{"compound": "orthorhombic Ag11CuSn3Sb", "space_group": "Pmm2", "system": "neutral Sb antisite on the Ag site (site 5 of 6), 32-site supercell", "method": "DFT-HSE06", "density of states within about 0.4 eV of the Fermi energy [states/eV per atom]": 0.228}
{"compound": "PdIn2", "space_group": "Fddd", "system": "(010) surface, 4.9 Å film", "method": "PET-OMAD-S (machine-learned potential)", "γ_surf [J/m^2]": 0.9}